According to r2SCAN meta-GGA, In4BPAs4 [Imm2] has a volume of 25 Å³ per atom.
At the AK13 level, Ca2SrO3 [Immm] shows a mean electronic relative permittivity of 3.333 and a long-wavelength refractive index (mean over directions) of 1.825.
According to SevenNet-l3i5 (machine-learned potential), Hf2CS MAX phase [P63/mmc] has an energy of formation of -1.4 eV per atom.
At the GGA-PBEsol level, Pb2ZnSSe2 [P3m1] shows a hole mass (harmonic mean over directions) of 0.716 m_e.